aqueous cleavage of the B-O bond of [B(OH)2F-OSiH3]⁻ (a cluster model of borosilicate glass) by water, 3 further explicit waters, in pure water, dissociative path by DLPNO-CCSD(T)/CBS//B3LYP-D4 plus ωB97M-V/SMD solvation (remark: this method missed its lab check; the change with temperature is unreliable) => log10 of the Eyring rate per bond in s⁻¹ (80 °C, in pure water) 1.6, log10 of the Eyring rate per bond in s⁻¹ (160 °C, in pure water) 2.2
amorphous In-Ga-Zn-O (In:Ga:Zn = 1:1:2), O atom (bonded to 2 Ga and 1 Zn; 3.48 Å from the defect) at an O vacancy holding two H (charge 0; as two H on metals; the missing O was bonded to 3 In and 1 Zn; nearest metals In at 2.1 Å, Zn at 2.3 Å, In at 2.5 Å, In at 2.6 Å and Zn at 3.4 Å) by r²SCAN (remark: such values missed their lab check; a learned potential made the glass; includes a lasting rearrangement of the glass) => quadrupole coupling C_Q of ¹⁷O 5.26 MHz, field-gradient asymmetry η 0.57